Calculated properties

| Formula | Space group | Theory | Remark | Volume [Å^3/atom] |
|---|---|---|---|---|
| CaLa4N4 | I4/m | WC | - | 19.9 |
| HfTaSnSe6 | Cm | rVV10 | - | 25.7 |
| MnFe4 | I4/mmm | OFR2 | - | 10.9 |
| Ti2VO4 | Fdd2 | r2SCAN | doubtful | 10.2 |
| Li3CeAs2 | P-3m1 | PET-OMat-S (machine-learned potential) | - | 18.6 |
| VInF3 | C2/m | PBEsol | - | 18.0 |
| LaYAgZn | F-43m | MACE-MPA-0 (machine-learned potential) | - | 25.7 |
| ordered InP0.2As0.4Sb0.4 | I-4m2 | r2SCAN | - | 30.5 |